Crystal & Symmetry & System & Method & Calculated E_gap [eV] \\
\hline
Zr₂CuH₂ & I4/mmm, No. 139 & - & rev-vdW-DF2 & 0.00 \\
LuAlSe₃ & Pnma, No. 62 & - & r2SCAN+rVV10 & 2.29 \\
KNaZn2P2 & P-3m1 & - & HSE06 & 1.79 \\
delafossite CuBO₂ & - & - & HSE06 & 2.96 \\
Cs2AuI7 & I4/mmm & - & r2SCAN+rVV10 & 0.87 \\
CsGaI4 & P42/nmc & - & HSE06 & 2.91 \\
CaZnPH & P4/nmm, No. 129 & - & GGA-PBE & 1.08 \\
BaZnAsF & P4/nmm, No. 129 & start: HSE06 & GW (G0W0@HSE06) & 1.57 \\
aluminum oxychloride & Pmmn, No. 59 & - & HSE06 & 7.33 \\
TiCrH₄ & P4/mmm, No. 123 & no spin & r²SCAN & 0.00 \\
MnInBr₃ & Pnma, No. 62 & - & r2SCAN+U+rVV10 & 2.06 \\
potassium tetrafluoroborate & R3m, No. 160 & - & HSE06 & 10.35 \\
VN₂Br₂ & Immm, No. 71 & - & HSE06+D3 & 2.49 \\
KNaSrSn & F-43m, No. 216 & - & r²SCAN & 1.15 \\
Y6PtAs2 & P-62m & - & r²SCAN & 0.00 \\
Cu2CrO5 & I41/a & - & r2SCAN+U & 0.84 \\